Computed values

| Formula | Space group | Case | Theory | Remark | Result |
|---|---|---|---|---|---|
| monoclinic HfZrO4 | #4 | Ge atom occupying a Zr lattice site, atomically ordered alloy, each species in equilibrium with its pure elemental phase | rev-vdW-DF2 with HSE06 band edges | not checked against measurements | formation energy ΔE_f with the Fermi level at the center of the bandgap 6.68 eV; thermodynamically stable charge state at E_F = E_VBM + E_g/2 0.00 e |
| atomic O adlayer on Pt(111) | - | periodic surface cell of 1.29 square nanometres | optB88-vdW//rev-vdW-DF2 | lies above a mixture of thinner and denser layers in rev-vdW-DF2 | mean formation energy per adsorbate at 12.4 per nm², against O2(g) -0.50 eV; mean formation energy per adsorbate at 13.2 per nm², against O2(g) -0.42 eV |
| a-Si3N4 with 4.3 NH2/nm² and 4.3 NH/nm² | - | reaction [C4H8O]* + Ru(tmm)(CO)3 → [C4H8O]Ru(tmm)(CO)2* + CO (Ru(tmm)(CO)3 = tricarbonyl(trimethylenemethane)ruthenium) at a full inhibitor layer of butanal (bound by butanal → C4H8O*; 0.9 per nm²), lateral cell area 1.16 nm², under 10 Pa of gas | transition-state theory on r2SCAN+rVV10 | not checked against measurements; a spectator ligand has slipped on or left its metal; its edge-sharing tetrahedra may be unusually reactive; one patch of a glass that a learned potential made; the slab has a lower form; with estimated vibrations | log10 of net reaction events per site per second at 150 °C, disregarding competing reactions -27.9; log10 of net reaction events per site per second at 250 °C, disregarding competing reactions -22.6; log10 of net reaction events per site per second at 350 °C, disregarding competing reactions -19.0 |
| cassiterite (SnO2) | - | K interstitial | r2SCAN with HSE06 band edges + a hydrogenic model with r2SCAN's band mass | a lower state may be missing; the host's gap may be too narrow | (1+/0) thermodynamic transition level above the valence band edge 2.83 eV; (1+/0) thermodynamic transition level below the conduction band edge 0.02 eV |
| surface reaction BH2N(C(CH3)(NCH3))(CH3)(ads) → BHN(C(CH3)(NCH3))(CH3)(ads) + H(ads) on Ni(111) | - | - | RPBE//rev-vdW-DF2 | not checked against measurements | energy change of the surface reaction, each species adsorbed on its own -0.39 eV |
| Al in place of one Si atom in the top plane of the Si-terminated hexagonal MoSi2(10-11) surface | - | - | BEEF-vdW on rescaled rev-vdW-DF2 geometries | the same calculation in rev-vdW-DF2 missed its lab check on pure metals | substitutional formation energy E_form (Al supplied by solid aluminum, Si removed to solid silicon) 0.18 eV; segregation energy relative to the equivalent site 4.5 Å below the surface (negative if this site is favored) 0.10 eV |
| O at the Σ5 (210)[001] symmetric tilt grain boundary in bcc Mo | - | one solute atom per 0.89 nm² | r²SCAN | this method missed its lab check | impurity segregation energy at the preferred site with respect to an interstitial position in bulk Mo (negative = exothermic) -2.64 eV |
| methyl-terminated amorphous SiO2 with residual OH (2.8 Si-CH3 and 1.4 OH per nm²), a model of SiOCH | - | reaction [C5H9O2]* + Ru(tmm)(CO)3 → [C5H9O2]Ru(tmm)(CO)2* + CO (Ru(tmm)(CO)3 = tricarbonyl(trimethylenemethane)ruthenium) at a full inhibitor layer of pivalic acid (bound by tBuCOOH + OH* → C5H9O2* + H2O; 0.7 per nm²), 1.45 nm² periodic slab model | r2SCAN+rVV10 | not checked against measurements; one patch of a glass that a learned potential made; the slab may have a lower form | ΔE_rxn (separated reactants → adsorbed products) 1.39 eV; E(separated products) − E(separated reactants) 1.40 eV |
| chlorinated monoclinic HfO2(-111) surface at a Cl coverage of 9.2 nm⁻² | - | reaction Hf(acac)3* + Cl* + Hacac(g) → Hf(acac)4* + HCl(g) at a top Hf atom (originally bonded to 4 O and 3 Cl), in-plane supercell area: 1.31 nm2 | ωB97M-V//r2SCAN+rVV10 | not checked against measurements; a state may be metastable; crowded by its periodic images; includes the strain of a crowded layer; may include a rearrangement of the surface | ligand uptake energy (negative = exothermic) 0.11 eV |
| the reaction H2* + I* → HI* + H* on Al-terminated Al3Ti(110) | - | - | r2SCAN+rVV10//rev-vdW-DF2 | not checked against measurements | energy change of the surface reaction, each species adsorbed on its own 1.24 eV |
| gaseous Hguan | - | name: N,N'-diisopropyl-N'',N''-dimethylguanidine | ωB97X-D3(BJ) | - | N–H bond length 1.009 angstrom |
| reaction MoF2(OH)(g) + e⁻ → MoF(OH)⁺(g) + F⁻(g) + e⁻ | - | - | r2SCAN-D4//ωB97X-D3(BJ) | not checked against measurements | thermochemical onset at 0 K 10.07 eV |
| gaseous AlCl3(OH2) | - | name: aquatrichloroaluminium | ωB97M-V//ωB97X-D3(BJ) | - | ΔE_relax (cation, neutral geometry → cation geometry) -0.78 eV; anion total energy change from the neutral's equilibrium geometry to its own (a weakly bound complex of fragments) -0.36 eV |
| adsorbed TiF3 on N/Ti-terminated TiN(100) | - | - | r2SCAN+rVV10//rev-vdW-DF2 | the same calculation in rev-vdW-DF2 missed its lab check on binding energies | adsorption free energy in the harmonic approximation at 200 °C and 10 Pa -1.53 eV; adsorption free energy in the harmonic approximation at 300 °C and 10 Pa -1.25 eV; adsorption free energy in the harmonic approximation at 400 °C and 10 Pa -0.97 eV |
| gaseous octafluorocyclobutane (C4F8) | - | C atom (bonded to 2 F and 2 C; one of 4 alike), isolated molecule | r2SCAN+rVV10 | - | shortest C–F bond length 1.33 angstrom; maximum bond distance r_max(C–F) 1.34 angstrom; bond distance R(C–C) 1.57 angstrom |
| β-Ga2O3 | #12 | interstitial O, most stable geometry for each charge state | r²SCAN | not checked against measurements | (1+/0) thermodynamic transition level above the valence band edge 0.64 eV; pressure coefficient of ε(+1/0) − E_V -1 meV/GPa; shift per unit pressure of the (+1/0) trap depth measured from the conduction band edge, E_C − E_T 46 meV/GPa |